Simulation summary

Calculations on the third intermediate in the aqueous cleavage of the Si-O bond of Si(OH)2F-OSi(OH)3 (a cluster model of SiO2) by acid hydrolysis with H3O⁺ (3 further explicit waters, etchant at 1 mol/L, associative path; at this point: adduct) with B3LYP-D4/C-PCM yield a Si-O bond distance (bond to the leaving group) of 1.914 Å.

Calculations on the gas-phase ligand exchange Si(OCH3)4 + BH3 → SiH(OCH3)3 + BH2OCH3 with ωB97X-D3(BJ) yield a length of the first reactant's silicon–oxygen bond undergoing reaction of 1.63 Å, a Mayer bond order of the reacting Si-O bond in the first reactant of 1.21, an atomic charge of Si in the first reactant from Hirshfeld population analysis of 0.55 e, a bond distance d(B–H) (reactant 2, reacting bond) of 1.20 Å, a Mayer bond order of the reacting B-H bond in the second reactant of 0.98 and a Hirshfeld (stockholder) charge of boron in the second reactant of 0.18 e.

Calculations on the second intermediate in the aqueous cleavage of the Si-O bond of SiF3-OSi(OH)3 (a cluster model of SiO2) by HF with acetic acid (3 further explicit waters, etchant at 1 mol/L, its parts already together, associative path; at this point: adduct) with B3LYP-D4/C-PCM yield a Si-O bond distance (bond to the leaving group) of 1.709 Å.

With B3LYP-D4/C-PCM, we obtain for the second intermediate in the aqueous cleavage of the Si-O bond of SiF3-OB(OH)2 (a cluster model of borosilicate glass) by OH⁻ (3 further explicit waters, etchant at 1 mol/L, associative path; at this point: adduct) a Si-O bond distance (bond to the leaving group) of 1.764 Å.

With B3LYP-D4/C-PCM, we obtain for the fourth transition state in the aqueous cleavage of the Si-O bond of Si(OH)2F-OSi(OH)3 (a cluster model of SiO2) by water (helped by H2SO4) (3 further explicit waters, etchant at 1 mol/L, its parts already together, associative path; at this point: Si-O breaks) a Si-O bond distance (bond to the leaving group) of 2.219 Å and an imaginary frequency (absolute value) of 108 cm⁻¹.

Calculations on the TS2 structure for aqueous-phase Si–O scission of Si(OH)3-OSi(OH)3 (a molecular model of SiO2) by the OH⁻ anion (2 further explicit waters, etchant at 1 mol/L, associative path; at this point: Si-O breaks) with B3LYP-D4/C-PCM yield a Si-O bond distance (bond to the leaving group) of 2.222 Å and an imaginary frequency (absolute value) of 162 cm⁻¹.

With B3LYP-D4/C-PCM, we obtain for the second intermediate in the aqueous cleavage of the Si-O bond of SiF3-OAs(OH)2 (a cluster model of arsenic-doped oxide) by acid hydrolysis with H3O⁺ (3 further explicit waters, etchant at 1 mol/L, associative path; at this point: adduct) a Si-O bond distance (bond to the leaving group) of 1.671 Å.

Calculations on the second intermediate of Si-O bond breaking in the aqueous etching of SiO2 by H2SO4 (modeled with the SiF3-OSiH3 cluster) (3 further explicit waters, etchant at 1 mol/L, its parts already together, associative path; at this point: adduct) with B3LYP-D4/C-PCM yield a Si-O bond distance (bond to the leaving group) of 1.871 Å.

With B3LYP-D4/C-PCM, we obtain for the first transition state in the aqueous cleavage of the Si-O bond of Si(OH)2-O in the ring Si(OH)2O(SiH2O)2 (a cluster model of strained SiO2) by acid hydrolysis with H3O⁺ (3 further explicit waters, etchant at 1 mol/L, associative path; at this point: Si-O forms) a Si-O bond distance (bond to the leaving group) of 1.639 Å, an imaginary frequency (absolute value) of 120 cm⁻¹, a forming Si–O bond distance of 2.320 Å and a ∠(incoming group···central atom–leaving group) of 78 degrees.

Calculations on the gas-phase reaction SiCl(CH3)3 + HOSiH2OSiH2OH → Si(CH3)3(OSiH2OSiH2OH) + HCl (second reactant: a molecular model of a pair of neighbouring silanols; surface modeled: silica) with ωB97X-D3(BJ) yield a Si-O distance (new bond, first product) of 1.66 Å, a Mayer bond order of the new Si-O bond in the first product of 1.02, a first-product Hirshfeld net charge on the reaction-site Si of 0.45 e, an interatomic distance R(H-Cl) of the newly created bond in the second product of 1.28 Å and a H–Cl Mayer bond order in the second product (new bond) of 0.99.

With B3LYP-D4/C-PCM, we obtain for the third transition state in the aqueous cleavage of the Si-O bond of SiF3-OSiF3 (a cluster model of SiO2) by HF with H3O⁺ (3 further explicit waters, etchant at 1 mol/L, its parts already together, associative path; at this point: H transfer) a Si-O bond distance (bond to the leaving group) of 1.900 Å and an imaginary frequency (absolute value) of 500 cm⁻¹.

Calculations on the fourth intermediate in the aqueous cleavage of the Si-O bond of Si(NH2)3-OSiH3 (a cluster model of silicon oxynitride) by water (helped by H3PO4) (3 further explicit waters, etchant at 1 mol/L, associative path; at this point: adduct) with B3LYP-D4/C-PCM yield a Si-O bond distance (bond to the leaving group) of 1.630 Å.

Calculations on the second transition state for Si–O bond cleavage by aqueous F⁻ in the SiO2 cluster model Si(OSiH3)2Cl-OSiH3 (3 further explicit waters, etchant at 1 mol/L, associative path; at this point: Si-O breaks) with B3LYP-D4/C-PCM yield a Si-O bond distance (bond to the leaving group) of 2.696 Å and an imaginary frequency (absolute value) of 81 cm⁻¹.

Calculations on the second transition state in the aqueous cleavage of the Si-O bond of SiF3-OB(OH)2 (a cluster model of borosilicate glass) by water (helped by H3PO4) (3 further explicit waters, etchant at 1 mol/L, associative path; at this point: H transfer) with B3LYP-D4/C-PCM yield a Si-O bond distance (bond to the leaving group) of 1.653 Å and an imaginary frequency (absolute value) of 522 cm⁻¹.

With B3LYP-D4/C-PCM, we obtain for the first intermediate in the aqueous cleavage of the Si-O bond of Si(OH)2F-OSiH3 (a cluster model of SiO2) by water (helped by H2PO4⁻) (3 further explicit waters, etchant at 1 mol/L, associative path; at this point: adduct) a Si-O bond distance (bond to the leaving group) of 1.653 Å.

With B3LYP-D4/C-PCM, we obtain for the transition state in the aqueous cleavage of the Si-O bond of Si(CH3)3-OSi(OH)3 (a cluster model of a silylated oxide or low-k film) by H2F3⁻ (3 further explicit waters, etchant at 1 mol/L, direct path with no adduct; at this point: Si-F forms, Si-O breaks and 2 H transfers) a Si-O bond distance (bond to the leaving group) of 1.881 Å, an imaginary frequency (absolute value) of 257 cm⁻¹, a forming Si–F bond distance of 2.151 Å and a ∠(incoming group···central atom–leaving group) of 174 degrees.

Calculations on Si(OH)3–OB(OH)2 in aqueous solution (initial state, bond at the dash not yet attacked) with B3LYP-D4/C-PCM yield a Si-O bond distance (bond to the leaving group) of 1.634 Å.

Calculations on the third transition state in the aqueous cleavage of the Si-O bond of Si-OH at a corner of the cube Si8O12, whose other corners bear H (a cluster model of SiO2) by HF with H3O⁺ (3 further explicit waters, etchant at 1 mol/L, its parts already together, associative path; at this point: Si-O breaks) with B3LYP-D4/C-PCM yield a Si-O bond distance (bond to the leaving group) of 2.290 Å and an imaginary frequency (absolute value) of 146 cm⁻¹.

With B3LYP-D4/C-PCM, we obtain for the fourth intermediate in the aqueous cleavage of the Si-O bond of SiF3-OGe(OH)3 (a cluster model of SiGe's oxide) by water (helped by H3PO4) (3 further explicit waters, etchant at 1 mol/L, associative path; at this point: adduct) a Si-O bond distance (bond to the leaving group) of 1.662 Å.

With B3LYP-D4/C-PCM, we obtain for the second transition state in the aqueous cleavage of the Si-O bond of Si(OH)2F-OSiH3 (a cluster model of SiO2) by HF with acetic acid (3 further explicit waters, etchant at 1 mol/L, its parts already together, associative path; at this point: H transfer) a Si-O bond distance (bond to the leaving group) of 1.838 Å and an imaginary frequency (absolute value) of 544 cm⁻¹.

Calculations on intermediate IM2 in the Si-O bond-breaking reaction of NH2O⁻(aq) with the SiO2 model cluster SiF3-OSi(OH)3 (3 further explicit waters, etchant at 1 mol/L, associative path; at this point: adduct) with B3LYP-D4/C-PCM yield a Si-O bond distance (bond to the leaving group) of 1.762 Å.

With B3LYP-D4/C-PCM, we obtain for the transition state in the aqueous cleavage of the Si-O bond of Si(CH3)3-OSi(CH3)3 by acid hydrolysis with H3O⁺ (3 further explicit waters, etchant at 1 mol/L, direct path with no adduct; at this point: Si-O forms and Si-O breaks) (remark: a structure keeps a stray imaginary mode) a Si-O bond distance (bond to the leaving group) of 1.859 Å, an imaginary frequency (absolute value) of 79 cm⁻¹, a forming Si–O bond distance of 2.454 Å and a ∠(incoming group···central atom–leaving group) of 178 degrees.

With B3LYP-D4/C-PCM, we obtain for the third transition state in the aqueous cleavage of the Si-O bond of Si(OH)3-OSiH3 (a cluster model of SiO2) by HF with acetic acid (3 further explicit waters, etchant at 1 mol/L, its parts already together, associative path; at this point: 2 H transfers) a Si-O bond distance (bond to the leaving group) of 1.825 Å and an imaginary frequency (absolute value) of 583 cm⁻¹.

Calculations on the first TS of the aqueous Si(OH)2F-OSi(OH)3 + HCl reaction (Si-O bond breaking, cluster model of SiO2) (3 further explicit waters, etchant at 1 mol/L, its parts already together, associative path; at this point: Si-Cl forms and H transfer) with B3LYP-D4/C-PCM yield a Si-O bond distance (bond to the leaving group) of 1.803 Å, an imaginary frequency (absolute value) of 432 cm⁻¹, a forming Si–Cl bond distance of 2.322 Å and a ∠(incoming group···central atom–leaving group) of 179 degrees.

With B3LYP-D4/C-PCM, we obtain for the second transition state in the aqueous cleavage of the Si-O bond of Si(NHSiH3)2(OH)-OSiH3 (a cluster model of silicon oxynitride) by acid hydrolysis with H3O⁺ (3 further explicit waters, etchant at 1 mol/L, associative path; at this point: 3 H transfers) a Si-O bond distance (bond to the leaving group) of 1.660 Å and an imaginary frequency (absolute value) of 513 cm⁻¹.

With B3LYP-D4/C-PCM, we obtain for the intermediate in the aqueous cleavage of the Si-O bond of SiH-O at a corner of the cage Si4O6, whose other corners bear H (a cluster model of hydrogen silsesquioxane) by H3PO4 (3 further explicit waters, etchant at 1 mol/L, associative path; at this point: adduct) a Si-O bond distance (bond to the leaving group) of 1.715 Å.

Calculations on gaseous Si(OH) with PBE0-D3(BJ) yield a coordination bond length Si-O, central atom to ligand of 1.650 Å, an intrinsic atomic orbital charge on the central Si of 0.40 e and a Bader partial charge on the Si centre of 0.83 e.

With B3LYP-D4/C-PCM, we obtain for the first transition state in the aqueous cleavage of the Si-O bond of SiF3-OSiH3 (a cluster model of SiO2) by water (helped by NH4⁺) (3 further explicit waters, etchant at 1 mol/L, associative path; at this point: Si-O forms) a Si-O bond distance (bond to the leaving group) of 1.582 Å, an imaginary frequency (absolute value) of 40 cm⁻¹, a forming Si–O bond distance of 2.512 Å and a ∠(incoming group···central atom–leaving group) of 78 degrees.

Calculations on the second intermediate of Si-O bond breaking in the aqueous etching of SiO2 by H3PO4 (modeled with the Si(OSiH3)2F-OSiH3 cluster) (3 further explicit waters, etchant at 1 mol/L, associative path; at this point: adduct) with B3LYP-D4/C-PCM yield a Si-O bond distance (bond to the leaving group) of 1.953 Å.

Calculations on the second transition state in the aqueous cleavage of the Si-O bond of Si(OH)-O at a corner of the cage Si4O6, whose other corners bear H (a cluster model of SiO2) by HF with H3O⁺ (3 further explicit waters, etchant at 1 mol/L, its parts already together, associative path; at this point: Si-O breaks and H transfer) with B3LYP-D4/C-PCM yield a Si-O bond distance (bond to the leaving group) of 2.094 Å and an imaginary frequency (absolute value) of 432 cm⁻¹.

With ωB97X-D3(BJ), we obtain for the reactant complex of the gas-phase reaction Si(CH3)3(OCH3) + SiH3OH → Si(CH3)3(OSiH3) + CH3OH (singlet; second reactant: a molecular model of a lone silanol, in its smallest model; surface modeled: silica) a distance between the Si and O atoms whose bond is broken in the reaction of 1.68 Å, a Si-O Mayer bond order (bond broken by the reaction) of 0.99, a distance between the H and O atoms whose bond is broken in the reaction of 0.98 Å, a H-O Mayer bond order (bond broken by the reaction) of 0.92, a silicon–oxygen distance for the bond that the reaction forms of 3.83 Å and a Mayer bond order (MBO) of the Si–O bond created during the reaction of 0.00.

Calculations on the first intermediate in the aqueous cleavage of the Si-O bond of Si(CH3)(OH)2-OSiH3 (a cluster model of a low-k organosilicate) by HF with acetic acid (3 further explicit waters, etchant at 1 mol/L, its parts already together, associative path; at this point: adduct) with B3LYP-D4/C-PCM yield a Si-O bond distance (bond to the leaving group) of 1.753 Å, a length of the new Si-F bond of 1.883 Å and an angle between the newly formed bond and the leaving-group bond of 175 degrees.